SevenNet-l3i5 (machine-learned potential) gives trigonal ordered Zn₂Ge₀.₅Si₀.₅O₄ (space group #156) an elastic tensor component C11 of 115.8 GPa, an elastic tensor component C12 of 121.9 GPa, an elastic tensor component C13 of 77.27 GPa, an elastic tensor component C33 of 278.5 GPa and an elastic tensor component C44 of 36.70 GPa. DFT-LDA predicts that cubic Mo₆NiRu (space group #200) (-3% uniaxial strain parallel to [001]) has a DOS within ~0.2 eV of EF of 1.259 states/eV per atom.